DFT results

Calculations on randomly placed In atoms on Si sites in CoSi2 [Fm-3m] (2.9 per 100 lattice sites, or 4% of the Si sites) with DFT-PBEsol yield a typical dNN(In–In) of 4.15 Å, a typical distance d(In–Co) to the closest Co atom of 2.46 Å, a typical distance d(In–Si) to the closest Si atom of 2.72 Å, a typical dNN(Co–Co) of 3.67 Å, a typical distance d(Co–Si) to the closest Si atom of 2.28 Å and a typical dNN(Si–Si) of 2.62 Å.